Compound & Case & Functional & Remark & Lower bound on the transition state's imaginary frequency [cm-1] \\
\hline
silanol-terminated SiO₂(101) in the α-cristobalite structure, αOH = 4.9 OH/nm² (single silanols only) & reaction O-WCl4* + H2O → O-WCl3(OH)* + HCl (co-reactant's ligand exchange; following O-H* + WCl5 → O-WCl4* + HCl; the grafted W is bonded to one O and one OH of the surface), 1.63 nm² surface cell & r2SCAN+rVV10 & the saddle may be that of another motion & 79 \\